Calculated properties

## bare W(100), one impact of a neutral 8 eV He atom, incident along the normal, on a line that passes 1.29 Å from W at the top and 1.64 Å from W at the top, slab at 0 K
RPBE molecular dynamics results
remark: not checked against measurements; the slab relaxed to another structure in this functional; one trajectory, not a mean
kinetic energy of the scattered He: 6.76 eV
scattered He energy normalized to its incident energy: 84.5 %